Computed values

amorphous Hf54Mg38Sr8 oxynitride with 6% N / DFT (r2SCAN) (remark: a learned potential made the glass) / ε_s: 17.4
a-Sb44S56 / DFT (r2SCAN) (remark: a learned potential made the glass) / ε_s: 20.4
amorphous 70.9In2O3-20.5MgO-8.5SnO2 (mol%) / DFT (r2SCAN) (remark: a learned potential made the glass) / ε_s: 15.3
amorphous 43.9Al2O3-46ZrO2-10.1SiO2 (mol%) / DFT (r2SCAN) (remark: a learned potential made the glass) / ε_s: 11.9
a-Hf0.6La0.4O0.79N0.673 / DFT (r2SCAN) (remark: a learned potential made the glass) / ε_s: 25.3
amorphous 34SiO2-34ZrO2-32TiO2 (mol%) / DFT (r2SCAN) (remark: a learned potential made the glass) / ε_s: 12.9
a-Sb32Ge25S30Te13 / DFT (r2SCAN) (remark: a learned potential made the glass) / ε_s: 26.8
amorphous 67TiO2-21SiO2-12HfO2 (mol%) / DFT (r2SCAN) (remark: a learned potential made the glass) / ε_s: 18.0
amorphous 50ZrO2-35TiO2-15BaO (mol%) / DFT (r2SCAN) (remark: a learned potential made the glass) / ε_s: 21.0
a-Zr0.93La0.07O0.983N0.655 / DFT (r2SCAN) (remark: a learned potential made the glass) / ε_s: 27.2
amorphous 87SiO2-7.3Al2O3-5.6La2O3 (mol%) / DFT (r2SCAN) (remark: a learned potential made the glass) / ε_s: 5.91
amorphous 38.9HfO2-32.2TiO2-11.1Al2O3-17.8SiO2 (mol%) / DFT (r2SCAN) (remark: a learned potential made the glass) / ε_s: 15.1
a-Si0.9Al0.1O0.761N0.792 / DFT (r2SCAN) (remark: a learned potential made the glass) / ε_s: 6.62
a-Ge24As23S28Se25 / DFT (r2SCAN) (remark: a learned potential made the glass) / ε_s: 9.49
a-Si0.8La0.15Zr0.05O1.065N0.573 / DFT (r2SCAN) (remark: a learned potential made the glass) / ε_s: 9.50
amorphous 64.7HfO2-11.6Al2O3-19.7ZrO2-4Nb2O5 (mol%) / DFT (r2SCAN) (remark: a learned potential made the glass) / ε_s: 17.5
amorphous 44.6SiO2-20.5Ta2O5-34.9HfO2 (mol%) / DFT (r2SCAN) (remark: a learned potential made the glass) / ε_s: 9.78
a-Si0.65La0.35O0.482N0.895 / DFT (r2SCAN) (remark: a learned potential made the glass) / ε_s: 15.5
amorphous Ge33Sb30Se37 / DFT (r2SCAN) (remark: a learned potential made the glass) / ε_s: 27.4
amorphous Sb16Ge9Se75 / DFT (r2SCAN) (remark: a learned potential made the glass) / ε_s: 15.3
amorphous 68ZnO-32SnO2 (mol%) / DFT (r2SCAN) (remark: a learned potential made the glass) / ε_s: 15.5